Computed values

GaN (P63mc), Ni on Ga's site at the threading mixed (a+c) dislocation, Burgers vector 1/3⟨11-23⟩, line along [0001], glide plane (1-100), lowest core structure found, one defect per 10.4 Å of line by r²SCAN (remark: not checked against measurements) → core-site defect level (0/-1) above bulk E$_v$ 1.47 eV, (0/-1) transition level above the bulk valence band maximum for the defect in bulk material 1.51 eV
GaAs (gallium arsenide) (F$\bar{4}$3m), carbon on the gallium sublattice at the Ga-core 30° Shockley partial dislocation, Burgers vector 1/6⟨112⟩, line along ⟨110⟩, glide plane (111), core structure: glide set, with its core atoms paired along the line, one defect per 16.0 Å of line by r²SCAN (remark: not checked against measurements) → (+1/0) transition level above the bulk valence band maximum for the defect in bulk material 0.85 eV
SiC (P63mc), interstitial H at the C core of the basal 90° Shockley partial, 4H polytype, Burgers vector 1/3⟨1-100⟩, line along ⟨11-20⟩, glide plane (0001), core structure: glide set, with the single-period reconstruction, one defect per 12.3 Å of line by r²SCAN (remark: not checked against measurements) → core-site defect level (0/-1) above bulk E$_v$ 1.66 eV, (+1/-1) transition level above the bulk valence band maximum for the defect in bulk material 1.35 eV
Si (Fd-3m), interstitial Co at the Lomer edge dislocation, Burgers vector 1/2⟨110⟩, line along ⟨110⟩, glide plane (001), core structure: 5/7 ring, one defect per 15.4 Å of line by r²SCAN (remark: not checked against measurements; the crystal between the cell's cores is strongly sheared) → core-site defect level (+1/0) above bulk E$_v$ 0.27 eV, (+1/0) transition level above the bulk valence band maximum for the defect in bulk material 0.55 eV
Ge (Fd$\bar{3}$m), Ge vacancy at the 90° Shockley partial dislocation, Burgers vector 1/6⟨112⟩, line along ⟨110⟩, glide plane (111), core structure: glide set, with the double-period reconstruction, one defect per 16.1 Å of line by r²SCAN (remark: not checked against measurements) → core-site defect level (0/-1) above bulk E$_v$ 0.15 eV, (0/-1) transition level above the bulk valence band maximum for the defect in bulk material 0.12 eV, (-1/-2) transition level above the bulk valence band maximum for the defect in bulk material 0.20 eV
AlN (aluminum nitride) (P6$_3$mc), V_N at the c-type threading screw dislocation, Burgers vector [0001], line along [0001], lowest core structure found, one defect per 10.0 Å of line by HSE06 on r²SCAN geometries (remark: not checked against measurements) → (+1/0) transition level above the bulk valence band maximum for the defect in bulk material 4.23 eV, (0/-1) transition level above the bulk valence band maximum for the defect in bulk material 4.75 eV, (-1/-2) transition level above the bulk valence band maximum for the defect in bulk material 5.45 eV
InP (indium phosphide) (F$\bar{4}$3m), C_In substitutional defect at a 30° Shockley partial with P core, Burgers vector 1/6⟨112⟩, line along ⟨110⟩, glide plane (111), core structure: glide set, with its core atoms paired along the line, one defect per 16.7 Å of line by r²SCAN (remark: not checked against measurements) → core-site defect level (0/-1) above bulk E$_v$ 0.69 eV, (+1/0) transition level above the bulk valence band maximum for the defect in bulk material 0.73 eV